First-principles data

harmonic transition-state theory on optB88-vdW//rev-vdW-DF2 predicts that the reaction Ru(C2H4)Cp(CO)2* → RuCp(CO)2* + C2H4* on Ru(10-11) (remark: the same calculation in rev-vdW-DF2 missed its lab check on barriers; DFT didn't follow the whole path) has a common logarithm of the rate constant of the back reaction in s⁻¹ per site, at 300 °C and unit coverages of 8.1.
harmonic transition-state theory on rev-vdW-DF2 predicts that the loss of one H atom from adsorbed NH<sub>3</sub> to the Mo(110) surface, leaving NH<sub>2</sub>* and H*, at a CO precoverage of 12.5 per nm² (surface cell area 1.12 nm²) (remark: this method missed its lab check on clean surfaces' barriers; the products may have a lower form, or attract) has a common logarithm of the rate constant of the back reaction in s⁻¹ per site, at 300 °C and unit coverages of 6.0.
harmonic transition-state theory on rev-vdW-DF2 predicts that the reaction Cu(hfac)2* → Cu(hfac)* + hfac* on Al-terminated θ-CuAl2(001) (hfac: hexafluoroacetylacetonate) (remark: this method missed its lab check on barriers; the surface itself rearranges; it probably has a faster way to split) has a common logarithm of the rate constant of the back reaction in s⁻¹ per site, at 300 °C and unit coverages of -1.0.
harmonic transition-state theory on rev-vdW-DF2 gives the reaction Si2H6* → SiH3SiH2* + H* on Si/Ti-terminated C54-TiSi2(131) (axes a < b < c) (remark: this method missed its lab check on barriers; an adsorbate has partly split) a common logarithm of the rate constant of the back reaction in s⁻¹ per site, at 300 °C and unit coverages of 7.9.